Compound	System	Theory	Remark	q_IAO(Hf) in the ground state [e]
all-amorphous HfO₂-on-In₃GaZn₂O₈ stack	Hf atom (bonded to 6 O at 1.98 to 2.28 Å; 3.0 Å from the defect's centre; 1.7 Å into the amorphous HfO2 from the interface) at N on O's site with added H (charge +6; 1.2 Å into the amorphous In3GaZn2O8 from the interface) in a stack	HSE06	one small model of the interface; includes a wider rearrangement of the stack; atoms move off their sites	1.61
Hf₀.₅Zr₀.₅O₂/SiO₂/(001) Si heterostructure	Hf atom (bonded to 5 O at 1.93 to 2.17 Å; 2.2 Å from the defect's centre; 0.8 Å into the amorphous SiO2 from the SiO2/Hf0.5Zr0.5O2 interface nearest the channel's lower face) at an O vacancy (charge 0; 0.8 Å into the amorphous SiO2 from the SiO2/Hf0.5Zr0.5O2 interface nearest the channel's lower face) in a stack	HSE06	one small model of the interface; atoms move off their sites	1.62